First-principles data

[PET-MAD-S 1.6 (machine-learned potential)] GeSc2S4 (space group C2/m): bulk modulus K = 57 GPa
[r2SCAN meta-GGA] AuCu2Al (space group P4/mmm): bulk modulus K = 154 GPa
[r2SCAN meta-GGA] yttrium scandium gallium nitride YSc2GaN4 (space group Cm): bulk modulus K = 178 GPa
[PET-OMAD-S (machine-learned potential)] beryllium mercury lead selenide BeHgPbSe4 (space group I-4): bulk modulus K = 34 GPa
[Stillinger-Weber (force field)] Cd5ZnS4Te2 (space group P3m1): bulk modulus K = 62 GPa
[MACE-MPA-0 (machine-learned potential)] Zr4Si2CN (space group P-3m1), fixed Ti4Si2CN cell: bulk modulus K = 405 GPa
[PET-OMat-S (machine-learned potential)] W-Nb-Mo compound W4NbMo5 (space group P4/mmm): bulk modulus K = 260 GPa
[SevenNet-0 (machine-learned potential)] InBi2 (space group P6/mmm): bulk modulus K = 41 GPa